Mo growth on Mo(110) by thermal ALD, half-cycle A: Mo(CH₂CHCHCH₂)₃, half-cycle B: CH₃CH₂OH, doses: 10 Pa for 2 s then 100 Pa for 10 s, with 5 s purges; a mean-field microkinetic model on rev-vdW-DF2 (worse than guessing on published processes) (remark: this model missed its lab check; the precursor already loosens a ligand as it lands; the model has no sink for the precursor's carbon, so any that stays limits growth; no growth of Mo, with solid C favoured; that may be false, as this functional puts deposition too far uphill); net growth per cycle (GPC) of Mo at 200 °C 0.00 atoms/nm²; net growth per cycle (GPC) of Mo at 300 °C 0.00 atoms/nm²; net growth per cycle (GPC) of Mo at 400 °C 0.00 atoms/nm²